Compound & Space group & Functional & Result \\
\hline
MgSO3 & R-3 & r²SCAN & aa component of the lattice thermal conductivity tensor at 300 K (BTE with r2SCAN force constants) 4.00 W/m·K; lattice thermal conductivity along the b axis at 300 K (BTE, r2SCAN) 4.00 W/m·K; κL along c at 300 K (r2SCAN-BTE) 5.16 W/m·K; κ-weighted median phonon MFP (r2SCAN, BTE, 300 K) 30.2 nm; direction-averaged phonon thermal conductivity of the isotopically pure crystal at 300 K from the Boltzmann transport equation with r2SCAN 4.40 W/m·K; Γ_4ph/Γ_total of heat-carrying phonons at 300 K (r2SCAN, BTE) 4.5 % \\
Sm2Ge2O7 & C2/m & r²SCAN & B0 122 GPa \\
α-Mg2SiO4(100) slab & - & r²SCAN & IP 5.8 eV \\
Ag2FeI4 & I-42m & Boltzmann equation in r²SCAN & mean relative phonon linewidth at 300 K (BTE, r2SCAN) 8.41 % \\